compound, symmetry, case, method, remark, result
AlHf6N, R-3, -, mBEEF, -, average DOS within approximately ±0.2 eV of the Fermi level 0.776 states/eV per atom
In3HfSc2(110) surface, P4/mmm, 8.9 Å film, HSE12s, -, average DOS within approximately ±0.2 eV of the Fermi level 0.644 states/eV per atom
InCu5Au6, -, "(001)-cut slab, about 13 Å thick ({110} on the underlying cubic axes), with Pt for the outermost Au", DFT-HSE06, -, average DOS within approximately ±0.2 eV of the Fermi level 0.243 states/eV per atom
Ag9Cu, P4/mmm, -, HSE03, -, average DOS within approximately ±0.2 eV of the Fermi level 0.245 states/eV per atom
BaNiGa2, R-3m, "(10-10) surface, 3.6 Å film", DFT-HSE06, -, average DOS within approximately ±0.2 eV of the Fermi level 0.687 states/eV per atom
Zr2NbAg, -, "(110) film, about 7 Å thick, with Au for the outermost Ag", DFT (LDA), -, average DOS within approximately ±0.2 eV of the Fermi level 1.405 states/eV per atom
Ni6RhW(100) surface, I4/mmm, 5.5 Å film, DFT-PBEsol, -, average DOS within approximately ±0.2 eV of the Fermi level 1.447 states/eV per atom; near-E_F spin polarization -29.75 %; maximum local spin moment 0.398 μ_B
PaO2, Fm-3m, "(110) surface, 7.6 Å film", DFT-HSE06, -, average DOS within approximately ±0.2 eV of the Fermi level 0.445 states/eV per atom
Ag6Cu, R-3, "(11-20) surface, 3.7 Å film", r2SCAN+rVV10, -, average DOS within approximately ±0.2 eV of the Fermi level 0.279 states/eV per atom
WTiC2, P31m, "(10-10) surface, 14.8 Å film", DFT (LDA), -, average DOS within approximately ±0.2 eV of the Fermi level 0.437 states/eV per atom
Ni2SeTe2(001) surface, P-1, 14.9 Å film, DFT-r2SCAN, -, average DOS within approximately ±0.2 eV of the Fermi level 0.657 states/eV per atom
In3Se2(10-11) surface, R-3m, 3.5 Å film, DFT-HSE06, -, average DOS within approximately ±0.2 eV of the Fermi level 0.377 states/eV per atom
Al2CoSi2(010) surface, C2/m, 3.7 Å film, DFT-PBEsol, -, average DOS within approximately ±0.2 eV of the Fermi level 0.655 states/eV per atom
InAuMg(110) surface, F-43m, 11.4 Å film, DFT-PBEsol, doubtful, average DOS within approximately ±0.2 eV of the Fermi level 0.450 states/eV per atom
TaNb9, P4/mmm, "(101) surface, 9.6 Å film", HISS, -, average DOS within approximately ±0.2 eV of the Fermi level 0.822 states/eV per atom
RhLaPF(101) surface, P4/nmm, 10.7 Å film, DFT-PBEsol, -, average DOS within approximately ±0.2 eV of the Fermi level 0.311 states/eV per atom
ZnZr5(110) surface, P4/mmm, 8.9 Å film, r2SCAN+rVV10+SOC, -, average DOS within approximately ±0.2 eV of the Fermi level 1.463 states/eV per atom
AgHfSc(010) surface, Pnma, 9.5 Å film, r2SCAN+D3(BJ)-ATM, -, average DOS within approximately ±0.2 eV of the Fermi level 1.004 states/eV per atom
Al3PdSr(100) surface, I4mm, 10.8 Å film, r2SCAN+rVV10, doubtful, average DOS within approximately ±0.2 eV of the Fermi level 0.512 states/eV per atom
Al3PdCa3Ge2(10-10) surface, P-62m, 18.0 Å film, DFT-PBEsol, -, average DOS within approximately ±0.2 eV of the Fermi level 0.511 states/eV per atom
Hf2Se(10-10) surface, P6_3/mmc, 11.8 Å film, r2SCAN+SOC, -, average DOS within approximately ±0.2 eV of the Fermi level 0.687 states/eV per atom
Sc4GeTe4, C2/m, -, DFT-HSE06, -, average DOS within approximately ±0.2 eV of the Fermi level 0.043 states/eV per atom
CaSr6Ba2, C2/m, -, DFT-HSE06, -, average DOS within approximately ±0.2 eV of the Fermi level 1.091 states/eV per atom
Y8MgS4(101) surface, I4/m, 7.3 Å film, SOGGA, -, average DOS within approximately ±0.2 eV of the Fermi level 0.891 states/eV per atom